{"formula": "PdAuAl₂ intermetallic", "sg": "No. 225", "xc": "r²SCAN+rVV10", "remark": "doubtful: it includes the strain energy of another functional's geometry", "enthalpy of formation [eV/atom]": -0.60}
{"formula": "Cu₆PNbS₈", "sg": "No. 115", "xc": "SevenNet-l3i5 (machine-learned potential)", "enthalpy of formation [eV/atom]": -0.40}
{"formula": "CaTaNbCo₃ intermetallic", "sg": "No. 139", "xc": "r²SCAN", "remark": "doubtful: it includes the strain energy of another functional's geometry", "enthalpy of formation [eV/atom]": -0.01}
{"formula": "cristobalite SiO₂", "sg": "No. 92", "xc": "LDA", "remark": "doubtful: it includes the strain energy of another functional's geometry", "enthalpy of formation [eV/atom]": -3.16, "measured": "formation enthalpy -909.5 kJ/mol (α-cristobalite, 298 K)"}
{"formula": "ZnCu₂Br₂I₂", "sg": "No. 1", "xc": "PBEsol", "enthalpy of formation [eV/atom]": -0.55}
{"formula": "BaZnSb₂ (barium zinc antimonide)", "sg": "No. 129", "xc": "rev-vdW-DF2", "enthalpy of formation [eV/atom]": -0.62}
{"formula": "Zr₂TiSn₂Se₁₀ (zirconium titanium tin selenide)", "sg": "No. 156", "xc": "rev-vdW-DF2", "enthalpy of formation [eV/atom]": -0.89}
{"formula": "CoNi₃Cu₂ intermetallic", "sg": "No. 156", "xc": "r²SCAN", "remark": "doubtful: it includes the strain energy of another functional's geometry", "enthalpy of formation [eV/atom]": 0.02}
{"formula": "Sc₃Pt intermetallic", "sg": "No. 63", "xc": "PET-OMat-S (machine-learned potential)", "enthalpy of formation [eV/atom]": -0.68}
{"formula": "Sn₅Se₅S", "sg": "No. 8", "xc": "PBEsol", "enthalpy of formation [eV/atom]": -0.41}
{"formula": "NpPd₂Ge₂ (neptunium palladium germanide)", "sg": "No. 139", "xc": "MACE-MPA-0 (machine-learned potential)", "enthalpy of formation [eV/atom]": -0.46}
{"formula": "Y₄N₂STeSe", "sg": "No. 2", "case": "P-1 order with 60% unlike pairs", "xc": "vdW-DF3-opt2", "remark": "doubtful: it includes the strain energy of another functional's geometry", "enthalpy of formation [eV/atom]": -1.92}
{"formula": "MnSc₆GeN", "sg": "No. 216", "xc": "MS-B86bl", "remark": "doubtful", "enthalpy of formation [eV/atom]": -0.59}
{"formula": "CoCuIn", "sg": "I4mm", "xc": "MACE-MPA-0 (machine-learned potential)", "enthalpy of formation [eV/atom]": 0.20}
{"formula": "Cd₂Al₃GaTe₈ (cadmium aluminum gallium telluride)", "sg": "No. 5", "xc": "PBEsol", "enthalpy of formation [eV/atom]": -0.38}
{"formula": "GaAsS₄", "sg": "No. 82", "xc": "PET-OMat-S (machine-learned potential)", "enthalpy of formation [eV/atom]": -0.25}
{"formula": "Nb₄Ga₃ intermetallic", "sg": "No. 191", "xc": "mBEEF", "enthalpy of formation [eV/atom]": -0.32}
{"formula": "Ga8P4As3Sb", "sg": "P3m1", "xc": "PBEsol", "enthalpy of formation [eV/atom]": -0.29}
{"formula": "TaRe₂Ga intermetallic", "sg": "No. 123", "xc": "SCAN", "enthalpy of formation [eV/atom]": -0.11}
{"formula": "Ti₂TaSi₂C₅", "sg": "No. 156", "xc": "r²SCAN", "enthalpy of formation [eV/atom]": -0.17}
{"formula": "Ge2SeTe", "sg": "Pmn21", "xc": "vdW-DF3-opt1", "remark": "doubtful: it includes the strain energy of another functional's geometry", "enthalpy of formation [eV/atom]": -0.11}
{"formula": "Ru₄Zr₂HfGe₂Si₂", "sg": "No. 71", "xc": "PBEsol", "enthalpy of formation [eV/atom]": -0.76}
{"formula": "Ag₇Al₃ intermetallic", "sg": "No. 12", "xc": "SevenNet-l3i5 (machine-learned potential)", "enthalpy of formation [eV/atom]": -0.08}
{"formula": "K2VI5Br", "sg": "I4mm", "xc": "SevenNet-0 (machine-learned potential)", "remark": "doubtful: it relaxed to a cell whose proportions differ from the given one's by over 8%", "enthalpy of formation [eV/atom]": -1.09}
{"formula": "Co₂AgSn₄ intermetallic", "sg": "No. 166", "xc": "HSE06", "enthalpy of formation [eV/atom]": 0.15}
{"formula": "La₂Ni₃MnGe₄ (lanthanum nickel manganese germanide)", "sg": "No. 115", "xc": "MS-B86bl", "remark": "doubtful: it includes the strain energy of another functional's geometry", "enthalpy of formation [eV/atom]": -0.70}
{"formula": "C4H6N2S3", "sg": "P21/c", "xc": "rVV10", "enthalpy of formation [eV/atom]": -0.03}
{"formula": "Ba₃Sb₂Si₂", "sg": "No. 71", "xc": "PET-OMat-S (machine-learned potential)", "enthalpy of formation [eV/atom]": -0.56}
{"formula": "Fr₂TeCl₆", "sg": "No. 225", "xc": "r²SCAN", "enthalpy of formation [eV/atom]": -1.50}
{"formula": "Zn₂GaMg intermetallic", "sg": "No. 51", "xc": "r²SCAN", "enthalpy of formation [eV/atom]": -0.04}
{"formula": "Ba₂MgHgAs₄ (barium magnesium mercury arsenide)", "sg": "No. 119", "xc": "r²SCAN", "enthalpy of formation [eV/atom]": -0.82}
{"formula": "Hf₂WPt intermetallic", "sg": "No. 123", "xc": "PBEsol", "enthalpy of formation [eV/atom]": -0.53}